DFT results

We ran r²SCAN on C2 K1 O2 V4 (P-3m1, #164) and found that its atomic volume is 10.7 Å³/atom. We ran r²SCAN on Hg1 O6 Pt3 (Cmmm, #65) and found that its calculated band gap is 0.36 eV. Experimentally, Sr2TiO4 (I4/mmm) has a density of 4.7 g/cm³. When layered perovskite distrontium titanate is calculated with r²SCAN, the density is 5.01 g/cm3, the decomposition energy ΔE<sub>d</sub> (compound minus competing phases) is -11 meV atom⁻¹ and the atomisation energy per atom is 6.14 eV per atom. We ran HSE on ordered Cs<sub>1.5</sub>Li<sub>1.5</sub>As (P-3m1, #164) and found that its calculated band gap is 1.77 eV. When F4 K2 Rh1 (I4/mmm, #139) is calculated with r²SCAN linear response, mean field, the mean-field Néel temperature T_N from linear-response theory is 139 K. We ran r²SCAN+U on Al1 Mo1 O3 (R-3, #148) and found that its density is 5.59 g/cm3. When Pb1 Pd2 Tb2 (P4/mbm, #127) is calculated with GGA-PBE, the formation energy is -0.83 eV per atom. When Co1 Mn1 O3 (R-3, #148) is calculated with r²SCAN+U, the energy difference ΔE = E(AFM) − E(FM) with both states in the same structure is -55.9 meV per magnetic atom, the Δ(E<sub>AFM</sub> − E<sub>FM</sub>) per +1% volumetric strain is 3.80 meV per magnetic atom, the relative volume difference between parallel and antiparallel spin alignments (parallel minus antiparallel) is 1.21 %, the moment magnitude with parallel spin alignment relative to that with antiparallel alignment is 1.03, the magnitude of the shift in the ferromagnetic stabilization energy relative to antiparallel order for a 1% larger cell volume is 3.80 meV per magnetic atom and the abs(ΔV/V) required for degeneracy of the parallel and antiparallel spin configurations is 13.8 %.